thermal ALD of Mo on Mo(321) from Mo((CH3)3CN)2(N(CH3)2)2, then NH3, doses: 10 Pa for 2 s then 100 Pa for 10 s, with 5 s purges by a mean-field microkinetic model on optB88-vdW//rev-vdW-DF2 (worse than guessing on published processes) (remark: this model missed its lab check; every site acts as a step edge in the model; the model has no sink for the precursor's carbon, so any that stays limits growth; saturation is unsure, as dense layers rebuild the surface; no growth of Mo, with solid MoC favoured; that may be false, as this functional puts deposition too far uphill) -> net Mo growth per cycle (300 °C) 0.00 atoms/nm², net Mo growth per cycle (400 °C) 0.00 atoms/nm²
an isolated pair of neutral Mn and Sb atoms, lowest electronic state found, relative to the separate atoms by scalar-relativistic Hartree-Fock (remark: not checked against measurements) -> interaction energy (0.7 Å apart) 635.9 eV, interaction energy (0.8 Å apart) 397.8 eV, interaction energy (0.9 Å apart) 260.5 eV, interaction energy (1 Å apart) 174.0 eV, interaction energy (1.1 Å apart) 117.1 eV, interaction energy (1.2 Å apart) 78.25 eV
an O vacancy holding one H in amorphous Ga-Zn oxide (Ga:Zn = 1:1), charge +1, with H bonded to Ga at 1.60 Å, Zn at 1.84 Å, and 2.80 Å from the nearest O by DFT-r2SCAN (remark: a learned potential made the glass; this method's wavenumbers just missed their lab check) -> highest harmonic wavenumber of H 1785 cm-1, Bader charge of H -0.43 e
gaseous Nb(NtBu)Cl, name: (tert-butylimido)chloroniobium by ωB97M-V without VV10//ωB97X-D3(BJ) -> dipole moment 3.05 D
a-InGaZnO4 at a low density of 4.75 g/cm³, O atom (bonded to 1 In, 1 Ga and 2 Zn; 3.41 Å from the defect) at an O vacancy (charge 0; the missing O was bonded to 1 Ga and 2 Zn; nearest metals Ga at 1.5 Å, Zn at 1.7 Å, Zn at 2.8 Å, In at 3.1 Å and Ga at 3.6 Å) by LAK on r²SCAN geometries (remark: such values missed their lab check; a learned potential made the glass) -> quadrupole coupling C_Q of ¹⁷O 2.56 MHz
HfO2 on Si(110) with an interfacial SiO2 layer, O atom (bonded to 1 Si at 1.60 Å and 1 Hf at 1.95 Å with an angle of 172°; 1.6 Å into the amorphous HfO2 from the SiO2/HfO2 interface nearest the channel's lower face) in a stack by DFT-HSE06 (remark: one small model of the interface) -> intrinsic-atomic-orbital (IAO) charge of O (ground state) -0.85 e
HfSiO4 (I41/amd), In migration by the interstitial mechanism, path: the lowest for long-range travel along one line, charge +3 by DFT-r2SCAN (remark: not checked against measurements) -> migration barrier 0.28 eV
sinoite (disilicon dinitride oxide), Sb incorporated on the Si sublattice, ground-state structure at each charge state q by DFT-HSE06 (remark: not checked against measurements) -> relaxation volume (charge -1, Fermi level at the valence band top) 15.1 Å³, relaxation volume (charge -1, Fermi level at the conduction band bottom) 5.8 Å³, slope of the formation energy with tensile biaxial strain in the (001) plane (charge -1, Fermi level at the valence band top) -270 meV/%, slope of the formation energy with tensile strain under uniaxial stress along [100] (charge -1, Fermi level at the valence band top) -167 meV/%
tetragonal diplatinum silicide by RPBE (remark: not checked against measurements) -> squared Drude plasma energy (along a) 34.8 eV², squared Drude plasma energy (along c) 79.4 eV²
gaseous MoOS, name: oxosulfidomolybdenum by PBE0-D3(BJ)//ωB97X-D3(BJ) (remark: the singlet is spin-contaminated, so the true gap is probably about twice this) -> electronic energy of the singlet relative to the triplet 0.26 eV
cubic boron monoarsenide, Cr incorporated on the B sublattice, q = +1, 2 unpaired spins, without phonon-carrier scattering by PBEsol (partly with r²SCAN force constants) + T-matrix and Boltzmann transport (remark: the same calculation in r2SCAN missed its lab check on dopants that give free carriers; leaves out scattering by the defect's spin or reorientation; from a small supercell, whose images affect the defect strongly) -> threshold defect concentration (lowering the lattice thermal conductivity at 300 K by 10%) 4.7e+17 cm⁻³, threshold defect concentration (lowering the lattice thermal conductivity at 300 K by 50%) 5.1e+18 cm⁻³
otherwise H-saturated Si(001)(2×1), reaction GeCl2(g) → GeCl2* (addition to dangling bonds; the Ge atom bridges the two sites) at the two atoms of one dimer (bare Si and bare Si), 2.36 nm² slab cell by rev-vdW-DF2//r²SCAN+rVV10 (remark: not checked against measurements; one of the step's bonds has already formed) -> adsorption energy before reaction (negative if bound) -2.09 eV
amorphous In-Ga-Sn-Zn oxide (In:Ga:Sn:Zn = 2:1:1:2) by DFT-r2SCAN (remark: a learned potential made the glass; not checked against measurements) -> share of Ga atoms with coordination number 4 57 %, share of Ga atoms with coordination number 5 42 %, share of Ga atoms with coordination number 6 2 %
extra Pd atom adsorbed on the terminating Pd layer of Fe2P-type Pd2Si(10-11), unreconstructed, termination with the lowest surface energy by RPBE + transition-state theory with r²SCAN vibrations (remark: the same calculation in r2SCAN missed its lab check on pure metals' adatoms; the vibrations may not be converged with the k-points; the crystal distorts easily, so it may depend on the cell; may be far off, as the crystal is nearly unstable; the path runs obliquely to this direction) -> log10 of the defect's own diffusion coefficient in cm²/s at 300 °C (across [010]) -10.2
clean Si0.5Ge0.5(100)-p(2×2) with buckled dimers and adsorbed MoF6, intact molecule, surface coverage 0.82 nm^-2 by r²SCAN+rVV10 (remark: this method missed its lab check; partly dissociated, with a bond stretched by over 18%; the gap nearly closes, so it's sensitive to the cell and method; one random arrangement of the alloy) -> adsorption energy (negative if bound) -2.57 eV
Ca2Pt2Ge (C2/c), r2SCAN structure, axes b < c < a by LAK + Boltzmann transport with a constant relaxation time (remark: the same calculation in r2SCAN missed its lab check on Hall coefficients for a constant mean free path; the mean Hall coefficient's sign depends on the scattering that is assumed; so anisotropic that a polycrystal's value can lie far from the mean) -> ordinary weak-field Hall coefficient at 295 K (negative if electron-like) (averaged over directions) 0.739 ×10⁻¹⁰ m³/C
ZrCl4 adsorbed on the β-Si3N4(0001) surface bearing 6.0 F and 6.0 NH groups per nm², intact molecule, surface coverage 0.67 nm^-2 by r²SCAN+rVV10 -> shortest bond from adsorbate Zr to surface F 2.42 Å, largest change in Zr-Cl bond length on adsorption 0.050 Å
gas-phase dissociation Al(iBu)2 → Al(iBu) + iBu by PBE0-D3(BJ)//ωB97X-D3(BJ) (remark: not checked against measurements) -> bond dissociation energy at 0 K 1.86 eV
Zr5InPb3 (P63/mcm, #193), r²SCAN geometry by r²SCAN + SOC + Boltzmann transport with a constant relaxation time (remark: the same calculation in r2SCAN missed its lab check on Hall coefficients for a constant mean free path; so anisotropic that a polycrystal's value can lie far from the mean) -> ordinary weak-field Hall coefficient at 295 K (negative if electron-like) (field along a) -2.86 ×10⁻¹⁰ m³/C, ordinary weak-field Hall coefficient at 295 K (negative if electron-like) (field along c) 1.08 ×10⁻¹⁰ m³/C, ordinary weak-field Hall coefficient at 295 K (negative if electron-like) (averaged over directions) -1.55 ×10⁻¹⁰ m³/C
titanium monoaluminide (P4/mmm, #123), P diffusing interstitially, least favorable direction for diffusion, contained in the (001) plane by RPBE + harmonic transition-state theory on rescaled r²SCAN geometries and vibrations (remark: not checked against measurements; run without spin, though r2SCAN would give the crystal moments; most of the impurity would be trapped at vacancies, so a measured diffusivity would be lower) -> log10 of the diffusivity in m²/s (100 °C) -27.0, log10 of the diffusivity in m²/s (400 °C) -17.5, log10 of the diffusivity in m²/s (800 °C) -13.0, activation energy of diffusion (Arrhenius slope at 400 °C) 1.59 eV, log10 of the diffusion prefactor D0 in m²/s (400 °C) -5.6
Cl interstitial in amorphous In-Ga-Zn-O (In:Ga:Zn = 2:2:1), site where it relaxes to chloride at q = -1, with a Cl–Zn bond of 2.40 Å and a Cl–In bond of 2.54 Å, Fermi level at the CBM, referenced to ½Cl2 by DD-PBE0 (remark: a learned potential made the glass; not checked against measurements; one site in one model; includes a lasting rearrangement of the glass) -> formation energy (charge -1) -0.90 eV
amorphous Ga-Zn-O with Ga:Zn = 1:2, O atom (bonded to 1 Ga and 2 Zn; 2.59 Å from the defect) at interstitial H (charge -1; as H on metal; nearest metals Ga at 1.5 Å, Zn at 2.2 Å, Zn at 2.3 Å, Zn at 2.9 Å and Zn at 3.4 Å) by LAK on r²SCAN geometries (remark: such values missed their lab check; a learned potential made the glass; usually not the lowest form at this charge) -> quadrupole coupling C_Q of ¹⁷O 4.14 MHz
WF6* on W(110) by r²SCAN+rVV10//rev-vdW-DF2 (remark: the same calculation in rev-vdW-DF2 missed its lab check; an adsorbed state has a lower form, perhaps behind a barrier; some starts fell apart, so it may be short-lived) -> adsorption energy (negative if bound) -1.62 eV, formation energy (against W(s), HF(g) and H2(g)) -4.55 eV
magnesium aluminium oxide spinel, Ga incorporated on the Mg sublattice, under the most favourable growth conditions for the dopant, Δμ_Ga = 0 eV and Δμ_Mg = -2.66 eV relative to the elemental phases by r²SCAN with HSE06 band edges (remark: not checked against measurements) -> formation energy with Fermi level at valence band top (charge +1) -4.32 eV, formation energy with Fermi level at valence band top (charge -1) 8.74 eV, formation energy with Fermi level in mid gap -0.73 eV